Simulation summary

hexagonal Ti6GeSi2 (P-62m), (10-10)-oriented surface, t_film = 5.9 Å | SG4 | work function: 3.95 eV
trigonal CrLiRb2Br6 (P-3m1), (10-10)-oriented surface, t_film = 18.9 Å | GGA-PBEsol | largest spin moment on one atom: 2.858 μB
rhombohedral In4CdSb4S (R3m), (11-20)-oriented surface, t_film = 9.1 Å | HSE06 hybrid DFT | theoretical band gap: 1.47 eV
ThCr2Si2-type LaCo2P2 (I4/mmm), Ni substituting for Co, 10% Ni | GGA-PBEsol (remark: doubtful: the average over energy may be far from the value at the Fermi level itself, and can even change the other way) | spin polarisation near the Fermi level: 10.60 %
Mg2GeO4 (Fddd), neutral Ge vacancy, 28-atom cell | GGA-PBEsol | net spin moment of the cell: 4 μB | largest spin moment on one atom: 0.865 μB
Cu11Al (P-62m), (10-10) surface, 3.8 Å film | GGA-PBEsol | surface energy: 1.91 J/m²
orthorhombic Cd9Y2Ce (Immm) | PET-OMat-S (machine-learned potential) | volume: 23.8 Å³ per atom
rhombohedral SnCo7FeTa3 (R3m) | r2SCAN meta-GGA (remark: doubtful: it includes the strain energy of another functional's geometry) | formation energy: -0.04 eV per atom
rhombohedral AlFeBi2O6 (R-3), neutral iron antisite on the bismuth site, 40-atom supercell, elemental reference states | r2SCAN+rVV10 (remark: not the ground state) | formation energy: 0.59 eV
tetragonal Ni8CoFe (P4/m) | PBEsol+SOC (remark: doubtful: it includes the strain energy of another functional's geometry) | energy of mixing from CoNi4 and FeNi4 in the I4/m structure: -1.933 meV/atom
ScNbB3 (Cmcm) | GGA-PBEsol | theoretical band gap: 0.00 eV
La2Rh4GaSn3 (C222), As substituting for Sn (4-fold site), 1 in 9 | r2SCAN+SOC (remark: doubtful: it includes the strain energy of another functional's geometry) | substitution energy: -0.95 eV
triclinic CaSi2O5, vanadium substituting for silicon (site 5 of 5), 1 in every 8 substituted | GGA-PBEsol | theoretical gap between filled and empty levels: 0.312 eV
rhombohedral AgUBa3S6 (R-3c), zinc substituting for silver, 1 in every 4 substituted | GGA-PBEsol | substitution energy: 0.40 eV
Sc2IrCo (Fm-3m), (110) surface, 8.9 Å film | HISS | theoretical band gap: 0.00 eV
WTa2, thin film exposing the (110) face, roughly 9 Å in thickness, a {611} face of the cubic parent, outermost tungsten substituted with molybdenum | BEEF-vdW | density of states within about 0.2 eV of the Fermi level: 1.030 states/eV per atom
Ba2MgB2S6 (C2/m), (100) surface, 14.9 Å film | HISS+SOC (remark: doubtful: it includes the strain energy of another functional's geometry) | surface energy: 0.44 J/m²
triclinic In6PAsSb4 (P1), tin substituting for antimony (site 3 of 4), 1 in every 8 substituted | r2SCAN+D3(BJ) (remark: doubtful: it includes the strain energy of another functional's geometry) | substitution energy: 0.85 eV
tetragonal InCu2Sc2 (P4/mbm), (1 0 0)-oriented surface, t_film = 14.3 Å | r2SCAN+D3(BJ)+SOC | surface energy: 1.91 J/m²
AgGaTe2 (P21/c), (010) surface, 8.2 Å film | HISS | electron affinity: 3.68 eV
orthorhombic ordered Ba0.5Ca1.5Ge (Pmc2_1), (1 1 0)-oriented surface, t_film = 13.0 Å | r2SCAN meta-GGA | surface energy: 0.66 J/m²
chalcopyrite copper indium diselenide, tungsten substituting for indium, 1 in every 10 substituted | r2SCAN meta-GGA | net spin moment of the cell: 1.074 μB | largest spin moment on one atom: 0.695 μB
Ba2Pt2Al (R-3m), (10-10) surface, 7.5 Å film | GGA-PBEsol | density of states within about 0.2 eV of the Fermi level: 0.638 states/eV per atom
tetragonal ordered Ta0.2Nb0.8 (I4/m), (0 0 1)-oriented surface, t_film = 8.2 Å | r2SCAN+D3(BJ)-ATM | surface energy: 2.75 J/m²
tetragonal Al4Si (I4/m) | GGA-PBEsol | density of states within about 0.2 eV of the Fermi level: 0.395 states/eV per atom
ZrNiGa (P-62m), (10-10) surface, 11.8 Å film | GGA-PBEsol | surface energy: 2.35 J/m²
monoclinic Zn2Hg3BeTe6 (Cm), neutral vacant zinc site (site 2 of 2), 36-atom supercell, elemental reference states | r2SCAN meta-GGA | formation energy: 2.06 eV
orthorhombic ordered RbAuSe0.5Te0.5 (Amm2) | HSE06 hybrid DFT (remark: doubtful: the cells may differ in a second way, such as a distortion that only some of them made, so their differences needn't come from the stated change) | theoretical band gap: 2.58 eV
rhombohedral Sc2C3N6 (R-3c), titanium substituting for scandium, 1 in every 8 substituted | r2SCAN meta-GGA | net spin moment of the cell: 1 μB
Mg5Rh6Bi (Cmmm), (010) surface, 6.6 Å film | r2SCAN meta-GGA | work function: 4.33 eV
O1-nickel dioxide (P-3m1) | evGW0@r2SCAN | theoretical widest gap near the Fermi level: 2.416 eV | theoretical gap between filled and empty levels: 2.416 eV
trigonal Ni3Pd3GeSi2 (P31m), antimony substituting for silicon, 1 in every 6 substituted | vdW-DF (remark: doubtful: it includes the strain energy of another functional's geometry) | substitution energy: 1.17 eV